First-principles data

SrCa2ZnO4 (space group Cmcm, orthorhombic), Hg incorporated on the Zn sublattice, 1-in-4 replacement / optPBE-vdW (remark: doubtful: it includes the strain energy of another functional's geometry) / substitution energy 3.30 eV
A15 Nb3Si (space group Pm-3n, cubic), Co incorporated on the Nb sublattice, 1-in-24 replacement / r2SCAN / lattice constant a 5.073 Å / mean distance from the doped site to its 14 nearest neighbours 2.932 Å / change in volume per atom -1.489 %
Ba2ZnSi3 (space group Fmmm, orthorhombic), Cu incorporated on the Zn sublattice, 1-in-4 replacement / LDA (remark: doubtful: it includes the strain energy of another functional's geometry) / substitution energy -0.02 eV
Zr3Ga5 (space group Cmcm), (100) surface, 8.8 Å film / r2SCAN / mean distance to the nearest neighbour 2.676 Å / distance between the film's outermost nuclei 8.371 Å / shortest distance between two atoms 2.621 Å
Hf3Ti2VN6 (space group P3m1, trigonal), neutral Ti vacancy defect (site 2 of 2), 48-atom cell, chemical potentials of the pure elements / PBEsol (remark: doubtful: the cells may differ in a second way, such as a distortion that only some of them made, so their differences needn't come from the stated change) / formation energy 3.58 eV
AgInSO (space group P2/m, monoclinic) / r2SCAN / volume 17.7 Å³ per atom
Sr2SeBr2 (space group R-3m, rhombohedral), 2D form, 3 layers thick / rVV10 / cleavage energy 0.22 J/m²
YZnAsO (space group R-3m, rhombohedral), (11-20) surface plane, 5.9 Å slab / HSE06 / ionization energy 4.55 eV
ordered Ta0.25Nb0.75B (space group Pm-3m, cubic) / HSE06 / bulk modulus 257 GPa
Pb3CdSnS5 (space group R3m, rhombohedral), (11-20) surface plane, 8.2 Å slab / r2SCAN / surface energy 0.21 J/m²
antiperovskite InCo3N / r2SCAN / density 9.064 g/cm³ / mean distance to the nearest neighbour 2.071 Å / mean distance from In to its 12 nearest neighbours 2.705 Å
VAu7Cu8 (space group Fmmm), close pair / HISS (remark: doubtful: it includes the strain energy of another functional's geometry) / interaction energy of the pair (negative for attraction) 2.970 eV
La2NiAu2 (space group C2/m, monoclinic), (001) surface plane, 10.5 Å slab / HSE06 / work function 2.87 eV
Ir8Rh (space group I4/mmm, tetragonal) / r2SCAN / lattice constant a 8.142 Å / lattice constant c 3.841 Å / density 21.40 g/cm³ / mean distance to the nearest neighbour 2.704 Å / shortest distance between two atoms 2.700 Å
Mn5Co2 (space group C2/c, monoclinic) / MACE-MPA-0 (machine-learned potential) / shear modulus (Hill average) 88.55 GPa / Young's modulus (Hill average) 230.1 GPa / Poisson's ratio (Hill average) 0.299 / longitudinal speed of sound in a polycrystal 5.939 km/s / transverse speed of sound in a polycrystal 3.179 km/s / elastic Debye temperature 480.8 K
RhCo3Ni2Al6 (space group Fmmm, orthorhombic) / HSE06 / density of states within about 0.4 eV of the Fermi level 0.214 states/eV per atom / spin polarisation near the Fermi level 16.45 % / largest spin moment on one atom 1.425 μB
Ti2Ni (space group Fd-3m, cubic), Mo incorporated on the Ti sublattice (6-fold site), 1-in-16 replacement / HSE12 / density of states within about 0.4 eV of the Fermi level 0.406 states/eV per atom
YIrO4 (space group P2_1/c, monoclinic) / SevenNet-0 (machine-learned potential) / formation energy -1.94 eV per atom
CsNa2SbSe4 (space group I-42m, tetragonal), neutral Sb-on-Na antisite, 32-atom supercell / r2SCAN / mean outward shift of the defect site's first shell of neighbours -0.028 Å / largest shift of a host atom 0.312 Å
Fe2IrRh6 (space group C2/m, monoclinic) / r2SCAN / density of states within about 0.2 eV of the Fermi level 1.164 states/eV per atom / spin polarisation near the Fermi level 18.95 % / largest spin moment on one atom 3.286 μB
AgAl5 (space group P-3m1, trigonal), Si incorporated on the Al sublattice (site 1 of 3), 1-in-20 replacement / TM (remark: doubtful: it includes the strain energy of another functional's geometry) / substitution energy 0.25 eV
Cs2PoAt6 (space group Fm-3m, cubic), (111) surface plane, 20.7 Å slab / r²SCAN+D3(BJ) / electron affinity 4.24 eV
Hf2IrPd (space group C2/m), (001) surface, 19.9 Å film / SevenNet-0 (machine-learned potential) / surface energy 1.51 J/m²
FeSbO4 (space group Cmmm, orthorhombic) / PET-OMat-S (machine-learned potential) / volume 11.5 Å³ per atom
LiInSe2 (space group R-3m, rhombohedral), (10-10) surface plane, 11.2 Å slab / HISS / calculated band gap 0.00 eV; vs experimental value: bulk LiInSe2 (Pna21): band gap 2.86 eV
TiCo2Al (space group Imm2, orthorhombic) / PBEsol+SOC / density of states within about 0.2 eV of the Fermi level 0.635 states/eV per atom
Cr2RhN (space group P-6m2, hexagonal), neutral N vacancy defect, 36-atom supercell / r2SCAN / density of states within about 0.4 eV of the Fermi level 0.929 states/eV per atom
BaCu3O4 (space group Cmmm, orthorhombic) / PBEsol+DMFT / largest lasting moment of a d shell in the paramagnet 0.462 μB / largest instantaneous moment of a d shell 0.909 μB
Pt3Ag2 (space group P-3m1, trigonal), (0001) surface plane, 11.8 Å slab / r2SCAN / density of states within about 0.2 eV of the Fermi level 0.495 states/eV per atom
TaMo3Se7Te (space group P3m1, trigonal), P incorporated on the Te sublattice, 1-in-4 replacement / HSE06+D3(BJ) (remark: doubtful: the cells may differ in a second way, such as a distortion that only some of them made, so their differences needn't come from the stated change) / density of states within about 0.4 eV of the Fermi level 0.233 states/eV per atom
Ca3AlO (space group Pm-3m), Fe substituting for Al, 12.5% Fe / GAM (remark: doubtful) / spin polarisation near the Fermi level -22.76 % / net spin moment of the cell 1.254 μB
YPt2Zn (space group P4/mmm, tetragonal), neutral Pt-on-Zn antisite, 32-atom supercell / HISS / density of states within about 0.4 eV of the Fermi level 0.185 states/eV per atom